{"formula": "Ac2SbI3", "sg": "Pc", "xc": "r2SCAN+D4", "energy of formation [eV/atom]": -1.55}